Computed values

formula, space group, theory, formation enthalpy [eV/atom]
Ag1 Ba1 Bi1 S3, P21/m, MACE-MPA-0+D3(BJ) (machine-learned potential), -1.00